DFT results

formula  case  functional  remark  segregation energy from a substitutional site in bulk Mo (negative if bound) [eV]
silicon solute at the Σ5 (310)[001] coincidence-site-lattice symmetric tilt boundary in bcc molybdenum  substituting for Mo 1.2 Å from the boundary plane, one solute atom per 0.78 nm²  r²SCAN  this method missed its lab check  -0.58
interfacial S in the Mo(110)/N-TiN(111) coincidence interface (N-terminated TiN)  substituting on the most compressed Mo site, one solute atom per 0.98 nm², matched at 14:13 surface cells, rotated by 0.8°, TiN strained by 0.2% and -2.7%  r²SCAN  not checked against measurements; an idealized interface, with no sites tried inside the TiN  -0.36